First-principles data

compound	space group	theory	remark	highest-frequency Γ mode without LO–TO splitting [cm-1]
Ni2Co2Fe	R3m	MEAM (force field)	without LO-TO splitting	294
Mo2Ti3	R-3m	MACE-MPA-0 (machine-learned potential)	without LO-TO splitting	224
SnIn2Ag8	C2/m	DFT (PBEsol)	without LO-TO splitting	147
NiRh4	I4/m	DFT (PBEsol)	without LO-TO splitting	238
Nb2MoGa2	P4/mbm	SevenNet-0 (machine-learned potential)	without LO-TO splitting	259
Hf6CN2	P-31m	PET-OMAD-S (machine-learned potential)	without LO-TO splitting	614
Al4MoTi	Imma	MACE-MPA-0 (machine-learned potential)	without LO-TO splitting	361
Ta3W2Mo2	P-1	PET-MAD-S 1.6 (machine-learned potential)	without LO-TO splitting	195
Mo5W4Zr	P4/mmm	PET-MAD-S 1.6 (machine-learned potential)	without LO-TO splitting	248
PtIrGe4	I41/amd	PET-OMAD-S (machine-learned potential)	without LO-TO splitting	226
BiY2Te	R-3m	MACE-MPA-0 (machine-learned potential)	without LO-TO splitting	143
ordered Mg0.5Hg0.5Te	P3m1	DFT (PBEsol)	without LO-TO splitting	243